Simulation summary

[GW (G0W0@HSE06)] rutile SnO2, start: HSE06: calculated bandgap energy = 3.93 eV [lab value: band gap = 3.7 eV (rutile)]
[r2SCAN] γ-Nb4N3: E_form = -1.14 eV atom⁻¹
[r2SCAN] kesterite-type Cu2ZnSiS4(102) surface (remark: may be polar): surface energy σ = 0.67 J/m²
[r2SCAN] PbSn(BO3)2 in R-3: calculated bandgap energy = 4.04 eV
[r2SCAN+rVV10] CdZn2BeTe4 in Pmn2_1: E_form = -0.50 eV atom⁻¹
[r2SCAN] W2Re(100) surface in C2/m: surface energy σ = 3.35 J/m²
[HSE06] CF-type CaAl2O4: calculated minimum direct energy gap = 6.75 eV
[HSE06+TS (on r2SCAN+D4's structures)] BiScO2(OH)2 in Cm, scheme: MBD-FI, parts: layers: HSE06+TS exfoliation energy = 67.6 meV/Å^2